First-principles data

1. H interstitial in amorphous Ga$_2$O$_3$, mean over sites: r²SCAN (remark: a learned potential made the glass; not checked against measurements; in r2SCAN it would probably ionise first at some sites) smallest activation energy for an elementary H jump between metal cations, charge state -1 0.89 eV
2. BuSH adsorbed on Si(100)-(2×1), with one Cl on each dimer atom, coverage 0.85 per nm², intact: rev-vdW-DF2//r2SCAN+rVV10 (remark: not checked against measurements) adsorption energy (negative if bound) -0.33 eV
3. clean molybdenum (110) surface, reaction [C4H9S]* + Mo(NMe2)4 → NMe2* + [C4H9S]Mo(NMe2)3 (Mo(NMe2)4 = tetrakis(dimethylamido)molybdenum) at a full inhibitor layer of butanethiol (bound by BuSH → C4H9S* + ½ H2; 5.9 per nm²), 1.54 nm² cell: r2SCAN+rVV10 (remark: not checked against measurements; an inhibitor lifts off the surface, over an unknown barrier; from a constrained structure, not a true saddle) apparent barrier (transition state vs. separated reactants) 6.56 eV, E$_{TS}$ − E$_{IS}$, with the adsorbed state as initial state (IS) 7.01 eV
4. bare (101) surface of anatase TiO$_2$, ordered monolayer of the carboxylic acid C5H10O2 (R-COOH → RCOO* + H*, R = butyl, H* on a surface anion): rev-vdW-DF2 (remark: this kind of calculation missed its lab check; at one density or more, protons moved, so the layer isn't quite the equation's product) grafting density giving the lowest per-molecule energy (of 2.58, 3.45 and 5.17) 2.58 molecules/nm²